Calculated properties

Hf2ZrGeO8 (Cmmm); HSE06; calculated direct band gap: 4.169 eV
orthorhombic Br$_4$Na$_2$Zn (Cmmm), (001) in-plane biaxial strain of +2%; WC; calculated direct band gap: 3.149 eV
monoclinic Ca$_2$CdMgP$_4$Sr$_2$ (Cm), -1% [100] uniaxial strain; GW (G0W0 from HSE06); calculated direct band gap: 2.388 eV
rhombohedral As$_6$Ga$_7$Sb (R3m), cell parameters taken from Ga$_7$P$_6$Sb; HSE06; calculated direct band gap: 1.034 eV